DFT results

Formula, Space group, System, Method, Remark, Result
the reaction SiH3CH3* → CH3* + SiH3* on Mo(110), -, -, optB88-vdW//rev-vdW-DF2, the same calculation in rev-vdW-DF2 missed its lab check; it probably has a faster way to split, reaction barrier measured from the adsorbed reactant 0.53 eV; energy of the activated complex relative to the reactant in the gas phase -1.35 eV
gaseous AlMe2(tBu), -, name: (tert-butyl)dimethylaluminium, ωB97M-V//ωB97X-D3(BJ), not checked against measurements; the ion is at best metastable, adiabatic electron affinity -0.02 eV; E(neutral) − E(anion) at the anion's equilibrium geometry 0.68 eV
CuAl, C2/m, "Co on Al's site, the 4i Al site whose nearest neighbor is Cu at 2.50 Å, cell with β = 125°", r²SCAN, -, "relaxation volume in a 240-site supercell -2.0 Å^3; nearest defect atom–Cu distance 2.51 Å; off-centre displacement of the Co defect atom from its site 0.06 Å; Q_Bader(Co), defect atom 0.09 e; local magnetic moment of the Co defect atom, positive when parallel to the cell's total moment 1.88 μ_B"
layered hexagonal (held flat) AlN with Sc on 8.33% of the cation sites, -, "clamped to the wurtzite phase's (0001) plane at -1% biaxial strain, one quasi-random Al44Sc4N48 cell", HSE06 on r²SCAN+rVV10 geometries, not checked against measurements, "valence band maximum relative to that of the wurtzite film, aligned at the anions 1.67 eV; anion-aligned CBM shift from the wurtzite film -0.15 eV"